- Ti2InN (P63/mmc), Ru substituting for Ti, 1 in 16: DFT-PBEsol average DOS within approximately ±0.4 eV of the Fermi level 0.546 states/eV per atom